According to PBEsol ΔSCF on r2SCAN+rVV10 geometries, a Hf atom (in C9H23HfN3; bonded to 3 N, and to 2 O of the surface) of the adsorbed product of the step O-Hf(NEtMe)3* + O → O-Hf(NEtMe)2(NMeCHMe)* + OH (earlier: Hf(NEtMe)4 binds at O-H and loses NEtMe as HNEtMe) on hydroxylated m-HfO2(-111) with terminal and bridging OH coverages of 2.3 and 2.3 nm⁻² (adsorbed at an areal density of 0.76/nm²) (remark: its lab check passed, but had no case like this; its calibration, in a metal, may not carry over; the product may have lower forms; less sure for a transition metal in a compound) has a core-level Hf 4f7/2 binding energy (from the vacuum level of the adsorbate-free surface, calibrated to one measured line) of 20.04 eV.